Computed values

wurtzite gallium nitride, Au atom occupying a Ga lattice site, charge -1, spin 1/2, about C3v symmetry, nucleus: Ga with 4 N at 1.95 to 1.96 Å, 5.15 Å from the atom with the most spin
functional: PBEsol on HSE06 geometries
e²qQ/h for ⁶⁹Ga: 0.23 MHz
net unpaired spin inside the atomic Voronoi polyhedron: 0.004 electrons